Simulation summary

indium niobate [Cmmm, #65]
functional: r2SCAN meta-GGA
calculated band gap: 2.5 eV